Computed values

At the one-shot HSE06 on r2SCAN+rVV10 orbitals and geometries level, a free-standing (100) film of 10 cation layers cut from α-PbO2-type (Pbcn) TiO2 (indexed on a 4.5 × 5.5 × 4.9 Å cell, bare) (remark: not checked against measurements; the k-mesh can miss a band edge) shows a VBM depth below the mean vacuum level of the two faces of 8.86 eV. At the one-shot HSE06 on r2SCAN+rVV10 orbitals and geometries level, a slab model of the orthorhombic Pca21 ZrO$_2$ (111) surface (free-standing, 5 cation layers) (polar axis c, bare) (remark: not checked against measurements; the k-mesh can miss a band edge) shows an ionisation energy E$_I$ on the P+ side of 6.47 eV, an ionisation energy at the polarisation's negative face of 7.91 eV, an electron affinity χ of the positively poled surface of 2.38 eV, a depth of the conduction band minimum below the vacuum level of the negative polar face of 3.81 eV and a calculated band-gap energy (counting any surface states) of 4.10 eV. According to r2SCAN+rVV10, a freestanding (010)-oriented monoclinic Hf$_{0.5}$Zr$_{0.5}$O$_2$ (P21/c) thin film with a thickness of 6 cation layers (Hf and Zr in alternate planes, with 1 × (3 O replaced by 2 N) on each face per 27 Å² cell) (remark: not checked against measurements; the k-mesh can miss a band edge) has a surface ionization potential on the side where the vacuum level lies higher of 7.25 eV, an ionisation energy I measured to the lower of the slab's two vacuum levels of 5.17 eV, an electron affinity E$_{ea}$ of the termination with the higher vacuum energy of 4.87 eV, an E$_{EA}$ on the low-vacuum-level side of the slab of 2.79 eV and a calculated band-gap energy (counting any surface states) of 2.38 eV. According to one-shot HSE06 on r2SCAN+rVV10 orbitals and geometries, an unsupported ZnO(110) film (NaCl structure, Fm-3m, 10 cation layers) (bare) (remark: not checked against measurements; the k-mesh can miss a band edge) has a VBM depth below the mean vacuum level of the two faces of 6.29 eV, an EA (average of both surfaces) of 4.48 eV and a calculated band-gap energy (counting any surface states) of 1.81 eV. According to HSE06 on r2SCAN+rVV10 geometries, an unsupported (112) nanosheet comprising 8 cationic layers of t-HfO$_2$ (P42/nmc) (indexed on a 3.6 × 3.6 × 5.2 Å cell, with 3 × (O replaced by NH) on each face per 36 Å² cell) (remark: not checked against measurements; sensitive to the arrangement of H; the k-mesh can miss a band edge) has a VBM depth below the mean vacuum level of the two faces of 5.13 eV, an EA (average of both surfaces) of 0.92 eV and a calculated band-gap energy (counting any surface states) of 4.21 eV. At the one-shot HSE06 on r2SCAN+rVV10 orbitals and geometries level, a slab model of the orthorhombic Pca21 HfO$_2$ (001) surface (free-standing, 6 cation layers) (polar axis c, 1×2 cell, with 2 × (OH⁻ added on the positive face and H⁺ added on the negative face), doped with 1 La for Hf and 1 interstitial H per 52 Å² cell, dopants in the outermost cation layer at the polarization's positive face) (remark: not checked against measurements; includes a lasting rearrangement of the host; sensitive to the arrangement of H; the k-mesh can miss a band edge) shows an ionisation energy E$_I$ on the P+ side of 7.09 eV, an ionisation energy at the polarisation's negative face of 6.40 eV, an electron affinity χ of the positively poled surface of 2.02 eV, a depth of the conduction band minimum below the vacuum level of the negative polar face of 1.32 eV and a calculated band-gap energy (counting any surface states) of 5.08 eV. At the one-shot HSE06 on r2SCAN+rVV10 orbitals and geometries level, an unsupported (101) slab of rutile SnO$_2$ (space group P42/mnm) containing 6 cation layers (with 1 × (O replaced by 2 F) on each face per 27 Å² cell) (remark: not checked against measurements; the k-mesh can miss a band edge) shows a VBM depth below the mean vacuum level of the two faces of 9.98 eV. According to HSE06 on r2SCAN+rVV10 geometries, a free-standing (0001) film of 3 cation layers cut from wurtzite (P63mc) AlN (2×2 cell, with 3 × (F⁻ added on the positive face and H⁺ added on the negative face) per 33 Å² cell) (remark: this method missed its lab check; sensitive to the arrangement of H; the k-mesh can miss a band edge) has an IE from the bulk valence band edge (P⁺ face) of 9.87 eV and an ionisation energy I from bulk E$_v$ at the surface with negative bound charge of 5.05 eV. According to one-shot HSE06 on r2SCAN+rVV10 orbitals and geometries, a free-standing (110) film of 10 cation layers cut from zinc blende (F-43m) GaN (indexed on a 4.5 × 4.5 × 4.5 Å cell, bare) (remark: this method missed its lab check; the k-mesh can miss a band edge) has an IE from the bulk valence band edge (two-face mean) of 6.68 eV. At the r2SCAN+rVV10 level, a slab model of the orthorhombic Pca21 ZrO$_2$ (100) surface (free-standing, 6 cation layers) (polar axis c, 1×2 cell, bare, doped with 2 Al for Zr and 1 O vacancy per 51 Å² cell, dopants in the second cation layer) (remark: not checked against measurements; the doped film is only metastable; the k-mesh can miss a band edge) shows an ionisation potential of the dopant-side surface of 7.42 eV, an IP (far surface) of 7.53 eV, a χ (dopant-side surface) of 3.47 eV, an electron affinity (E$_{vac}$ − E$_C$), far face of 3.58 eV and a calculated band-gap energy (counting any surface states) of 3.95 eV. At the one-shot HSE06 on r2SCAN+rVV10 orbitals and geometries level, a free-standing α-Al$_2$O$_3$(0001) thin film (corundum, R-3c, 8 cation layers) (indexed on a 4.8 × 4.8 × 13.0 Å cell, with 1 × (O replaced by NH) on each face per 20 Å² cell) (remark: not checked against measurements; sensitive to the arrangement of H; the k-mesh can miss a band edge) shows a VBM depth below the mean vacuum level of the two faces of 6.09 eV, an EA (average of both surfaces) of 0.88 eV and a calculated band-gap energy (counting any surface states) of 5.21 eV. According to r2SCAN+rVV10, a substrate-free (001) film of beta-Ga$_2$O$_3$ (C2/m) made up of 6 cationic layers (indexed on a 12.2 × 3.0 × 5.8 Å cell, in-plane lattice relaxed, with areas as cut, bare) (remark: not checked against measurements; the k-mesh can miss a band edge) has a VBM depth below the mean vacuum level of the two faces of 8.35 eV, an EA (average of both surfaces) of 6.46 eV and a calculated band-gap energy (counting any surface states) of 1.89 eV. At the r2SCAN+rVV10 level, a freestanding (-111)-oriented monoclinic ZrO$_2$ (P21/c) thin film with a thickness of 6 cation layers (bare, doped with 1 Ti for Zr per 44 Å² cell, dopants in the second cation layer) (remark: not checked against measurements; the k-mesh can miss a band edge) shows an ionisation potential of the dopant-side surface of 6.82 eV, an IP (far surface) of 6.79 eV, a χ (dopant-side surface) of 3.65 eV, an electron affinity (E$_{vac}$ − E$_C$), far face of 3.62 eV and a calculated band-gap energy (counting any surface states) of 3.17 eV. At the r2SCAN+rVV10 level, an unsupported MgO(100) film (NaCl structure, Fm-3m, 8 cation layers) (2×2 cell, with 2 NH3 taken up on each face per 35 Å² cell) (remark: the same calculation in HSE06 missed its lab check; sensitive to the arrangement of H; the k-mesh can miss a band edge) shows an IE from the bulk valence band edge (two-face mean) of 3.55 eV.